With a mean-field microkinetic model on rev-vdW-DF2 (worse than guessing on published processes), we obtain for Cu thermal ALD process [CuCl]3/HCOOH on Cu(111) (doses: 10 Pa for 2 s then 100 Pa for 10 s, with 5 s purges) (remark: this model missed its lab check; growth may be false or begin too cold, as the functionals may put it too far downhill; no growth of Cu) a net Cu growth per cycle at 100 °C of 0.00 atoms/nm².

Calculations on thermal ALD of CuAl2 on Al-terminated θ-CuAl2(001) from Cu(hfac)2, then AlH3(N(CH3)3) (doses: 10 Pa for 2 s then 100 Pa for 10 s, with 5 s purges, hfac: hexafluoroacetylacetonate) with a mean-field microkinetic model on r²SCAN+rVV10//rev-vdW-DF2 (worse than guessing on published processes) (remark: this model missed its lab check; the precursor already loosens a ligand as it lands; the model has no sink for the precursor's carbon, so any that stays limits growth; saturation is unsure, as dense layers rebuild the surface; the cycles deposit an excess of the co-reactant's metal, off the film's composition, with solid C favoured; the co-reactant alone keeps depositing its own metal; not yet steady) yield a net Cu growth per cycle at 200 °C of 0.19 atoms/nm².